Calculated properties

| Formula | Space group | Case | Functional | Remark | Result |
|---|---|---|---|---|---|
| Ga4TeSeS2 | - | sheet, +2% biaxial strain in its plane | r2SCAN+D3(BJ) | doubtful | ionization energy 6.06 eV |
| As3Ga5InP3 | Pm, #6 | +3% uniaxial strain parallel to [001] | MACE-MPA-0+D3(BJ) (machine-learned potential) | - | volume 22.7 Å³/atom |
| BaSrZr2O6 | Amm2 | +3% shear strain between [010] and [001] | optB86b-vdW | - | mean electron mass 0.61 m_e |
| 6H-ZnS | P63mc | -1.5% uniaxial strain along [0001] | Stillinger-Weber (force field) | - | energy relative to the unstrained cell 0.912 meV/atom; uniaxial stress, positive in tension -1.027 GPa |